Interstitial Ni at the As core of the Frank partial of vacancy type in GaAs [F-43m] (Burgers vector 1/3⟨111⟩, line along ⟨110⟩, fault plane (111), lowest core structure found, one defect per 16.0 Å of line) was studied in r2SCAN (remark: not checked against measurements; includes the potential of a charged line, which depends on the cell), where its Fermi level above the bulk VBM at which the defect at the core changes between charge states +2 and +1 equals 0.25 eV, its Fermi level above the bulk VBM at which the defect at the core changes between charge states +1 and 0 equals 0.52 eV and its Fermi level above the bulk VBM at which the defect at the core changes between charge states 0 and -2 equals 0.77 eV.
An O atom (neighbours In at 2.04 Å (which has 5 O), In at 2.10 Å (5 O), In at 2.20 Å (5 O); 2.56 Å from the defect) at an O vacancy holding one H (charge +1; as H on metal; the missing O was bonded to 3 In and 1 Zn; nearest metals In at 2.3 Å, In at 2.4 Å, In at 2.4 Å, Zn at 2.7 Å and In at 2.9 Å) in a-InZnO (In:Zn = 2:1) was studied in r2SCAN ΔSCF (remark: not checked against measurements; a learned potential made the glass; the structure isn't a minimum in HSE06; includes a lasting rearrangement of the glass; without the cell's charged background, about 0.2 eV higher per unit of positive charge), where its O 1s XPS binding energy shift vs. the mean over O atoms in the defect-free film equals -0.33 eV.